Computed values

| crystal | space group | case | method | remark | result |
|---|---|---|---|---|---|
| Rh(111) (clean surface) | - | surface Rh atom (bonded to 9 Rh, and to Co of the adsorbate; level with the adsorbate-free surface's top heavy atom) beside intact adsorbed CoCp(CO)2, θ = 1.01 nm⁻² | r²SCAN on r²SCAN+rVV10 geometries | at best metastable, as a reacted form is lower | Bader charge on Rh in the ground state -0.05 e; Rh Bader charge (core-hole state, incl. hole charge) -0.16 e |
| Cu | Fm-3m | Rh on Cu's site at the top of the slip by 1/2[1-10] on (110) | r2SCAN | - | Bader charge of Rh at the site nearest the fault plane -0.39 e; nearest-neighbour distance of Rh at the site closest to the fault plane 2.396 Å; Bader charge of Rh far from the fault -0.42 e; nearest-neighbor distance of Rh far from the fault 2.558 Å; relaxation volume far from the fault 3.0 Å^3 |
| additional rhodium atom in the amorphous Ta$_{50}$C$_{25}$N$_{25}$ matrix | - | geometry-optimized from the largest cavities, site average | r2SCAN | a learned potential made the glass | net Bader charge on Rh in the relaxed resting position -0.45 e; volume assigned to rhodium at rest by Bader partitioning of the charge density 15.7 Å^3; local moment on the Rh atom at its resting site 0.0 μ_B; first-neighbour distance of the Rh atom at its local energy minimum 2.10 Å |
| CuAl2 | I4/mcm | Rh on Al's site | r2SCAN | - | Rh Bader charge -1.51 e; magnetic moment on the Rh atom 0.0 μ_B; relaxation volume -4.6 Å^3; minimum Rh-Al distance 2.46 Å; minimum Rh-Cu distance 2.71 Å |
| single Rh adatom on a free-standing h-BN monolayer containing a single N vacancy | - | adsorbed from above | r²SCAN+rVV10 | - | net Bader charge of Rh -0.76 e; local magnetic moment on the Rh atom from Hirshfeld partitioning 0.00 μ_B; total magnetisation 0 μ_B; shortest Rh-B distance 1.95 Å |
| additional rhodium atom in the amorphous Ru$_{50}$Ta$_{50}$ matrix | - | geometry-optimized from the largest cavities, site average | r2SCAN | a learned potential made the glass | net Bader charge on Rh in the relaxed resting position -0.93 e; volume assigned to rhodium at rest by Bader partitioning of the charge density 16.8 Å^3; local moment on the Rh atom at its resting site 0.0 μ_B; first-neighbour distance of the Rh atom at its local energy minimum 2.47 Å |
| additional rhodium atom in the amorphous HfSiO$_4$ matrix | - | q = 0, mean over supercells | r2SCAN | a learned potential made the glass | Bader net charge q$_B$ of Rh at the initial site of the migration path 0.19 e; net spin moment at the initial site of the migration path 1 μ_B; nearest-neighbour distance of Rh in the initial state of migration 2.14 Å; strain energy of the glass in the initial state of migration 1.15 eV |
| an extra Rh atom in amorphous TaC | - | relaxed from the largest voids, mean over sites | r2SCAN | a learned potential made the glass | net Bader charge on Rh in the relaxed resting position -0.28 e; volume assigned to rhodium at rest by Bader partitioning of the charge density 16.0 Å^3; local moment on the Rh atom at its resting site 0.0 μ_B; first-neighbour distance of the Rh atom at its local energy minimum 2.12 Å |
| additional rhodium atom in the amorphous Ni$_{60}$Nb$_{40}$ matrix | - | geometry-optimized from the largest cavities, site average | r2SCAN | a learned potential made the glass | QTAIM charge of Rh at the saddle point of the hop with the smallest migration barrier -0.87 e; atoms-in-molecules (AIM) volume of Rh at the saddle of the easiest diffusion jump 17.3 Å^3; Rh magnetic moment at the saddle point of the easiest hop 0.0 μ_B; minimum Rh–neighbour separation at the saddle point of the most facile hop 2.37 Å |
| one Rh atom on free-standing monolayer 1T-SnS2 with two S vacancies, one in each face and as close as they can be | - | where it lands | r²SCAN+rVV10 | - | net Bader charge of Rh -0.24 e; local magnetic moment on the Rh atom from Hirshfeld partitioning 0.03 μ_B; total magnetisation 1 μ_B; shortest Rh-S distance 2.39 Å; shortest Rh-Sn distance 2.48 Å |
| cubic Al | Fm-3m | cleavage fracture on a (111) plane decorated with Rh_Al substitutional defects, Rh coverage 3.63 atoms nm⁻² or 1 per 4 primitive 1×1 cells of the plane, no net cell charge, cut through a 2.30 Å interlayer gap, Rh embedded in the bulk before separation | r2SCAN | - | Rh Bader charge -2.46 e; minimum Rh-Al distance 2.731 Å; elongation along the sheet normal -0.15 Å |
| orthorhombic TiSi$_2$ | Fddd | migration of the Rh interstitial, lattice parameters a < b < c | r2SCAN | - | Q$_B$(Rh, TS) from Bader charge analysis -1.14 e; transition-state rhodium magnetic moment 0.0 μ_B; relaxation volume ΔV$_{rel}$ at the transition state 20.7 Å^3; minimum Rh-Si distance at the transition state 2.30 Å; minimum Rh-Ti distance at the transition state 2.52 Å |
| additional rhodium atom in the amorphous TiB$_2$ matrix | - | geometry-optimized from the largest cavities, site average | r2SCAN | a learned potential made the glass | net Bader charge on Rh in the relaxed resting position -0.48 e; volume assigned to rhodium at rest by Bader partitioning of the charge density 15.8 Å^3; local moment on the Rh atom at its resting site 0.0 μ_B; first-neighbour distance of the Rh atom at its local energy minimum 2.12 Å |